Calculated properties

* clean tungsten (110) surface, reaction HfCl4 → HfCl3* + Cl* at a full inhibitor layer of isopropanol (bound by iPrOH → C3H7O* + ½ H2; 4.0 per nm²), cell footprint 1.48 nm², gas pressure set to 10 Pa: transition-state theory on optB88-vdW//r2SCAN+rVV10 (remark: not checked against measurements; from a constrained structure, not a true saddle; the inhibitors move aside, over an unknown barrier; the top may be a constrained point on the way into the layer; with estimated vibrations) log10 of the reverse rate constant in s⁻¹ (250 °C) 1.0
* pristine (100) surface of TiN, reaction [C6H6N]* + TiI4 → I* + [C6H6N]TiI3* at a full inhibitor layer of aniline (bound by aniline → C6H6N* + ½ H2; 4.5 per nm²), cell footprint 1.78 nm², gas pressure set to 10 Pa: transition-state theory on r2SCAN+rVV10 (remark: not checked against measurements; a higher saddle may lie on the way; a product has no bond to the surface, and might desorb; from a constrained structure, not a true saddle; other bonds change too; with estimated vibrations) log10 of the reverse rate constant in s⁻¹ (400 °C) 1.0
* bare Cu(111), reaction C6H9* + H2 → BuCCH + H* at a full inhibitor layer of 1-hexyne (bound by BuCCH → C6H9* + ½ H2; 6.1 per nm²), 1.48 nm² cell, gas at 10 Pa: transition-state theory on optB88-vdW//r2SCAN+rVV10 (remark: r2SCAN+rVV10 missed its lab check on layers' densities and losses; a higher saddle may lie on the way; a lower path may exist) log10 of the reverse rate constant in s⁻¹ (250 °C) 2.1, log10 of the reaction probability per collision (250 °C) -15.4
* clean molybdenum (110) surface, reaction Ru(acac)2(CO)2 → C12H13O6Ru* + H* (by C-H scission; Ru(acac)2(CO)2 = bis(acetylacetonato)dicarbonylruthenium), cell footprint 1.54 nm², gas pressure set to 10 Pa: transition-state theory on rev-vdW-DF2//r2SCAN+rVV10 (remark: this method missed its lab check on sticking probabilities; a lower path may exist; with estimated vibrations) log10 of the reverse rate constant in s⁻¹ (250 °C) -1.9, log10 of the reaction probability per collision (250 °C) 0.0
* (0001)-oriented hexagonal La2O3 with a hydroxyl-terminated surface carrying 10.0 OH sites per nm², reaction O-H* + Hf(NMe2)4 → O-Hf(NMe2)3* + HNMe2 (Hf(NMe2)4 = tetrakis(dimethylamido)hafnium), cell footprint 1.20 nm², gas pressure set to 10 Pa: transition-state theory on r2SCAN+rVV10 (remark: this method missed its lab check on sticking probabilities; a lower path may exist; other bonds change too; the slab has a lower form; the surface has many forms, and lower ones may exist) log10 of the reverse rate constant in s⁻¹ (250 °C) 7.9, log10 of the reaction probability per collision (250 °C) 0.0
* amorphous HfO2 surface bearing 6.7 OH groups per nm², reaction O-H* + HfCp(NMe2)3 → O-Hf(C5H5)(NMe2)2* + HNMe2 (HfCp(NMe2)3 = (cyclopentadienyl)tris(dimethylamido)hafnium) at a full inhibitor layer of acetic acid (bound by AcOH + OH* → C2H3O2* + H2O; 6.7 per nm²), less one molecule per cell,, cell footprint 1.19 nm², gas pressure set to 10 Pa: transition-state theory on rev-vdW-DF2//r2SCAN+rVV10 (remark: not checked against measurements; a surface atom is drawn up, over an unknown barrier; from a constrained structure, not a true saddle; one patch of a glass that a learned potential made; other bonds change too; the inhibitors move aside, over an unknown barrier; the top may be a constrained point on the way into the layer; with estimated vibrations) log10 of the reverse rate constant in s⁻¹ (250 °C) -4.0
* clean iridium (111) surface, reaction MoF6 → MoF5* + F*, cell footprint 1.02 nm², gas pressure set to 10 Pa: transition-state theory on r2SCAN+rVV10 (remark: this method missed its lab check on sticking probabilities; a higher saddle may lie on the way; the product is barely a minimum; the saddle may be that of another motion) log10 of the reverse rate constant in s⁻¹ (250 °C) 12.2
* β-Si3N4(0001) with 6.0 OH and 6.0 NH per nm², carrying the product of O-H* + Mo(PhEt)2 → O-Mo(PhEt)(PhEt·H)*, reaction Mo(PhEt)(PhEt·H)* + H2 → MoH(PhEt)(PhEt·H)* + H* (with that H on an atom that held the fragment), cell footprint 1.50 nm², gas pressure set to 10 Pa: transition-state theory on HSE06-D3(BJ)//r2SCAN+rVV10 (remark: not checked against measurements; a lower path may exist; a product has no bond to the surface, and might desorb; other bonds change too; the reference surface relaxed to a lower form; the slab has a lower form; the surface rearranged as it relaxed) log10 of the reverse rate constant in s⁻¹ (250 °C) -1.0